Calculated properties

According to r²SCAN with HSE06 band edges, Zn3Co on a-HfO2 (remark: a learned potential made the glass; doubtful) has a p-type SBH of 4.05 eV.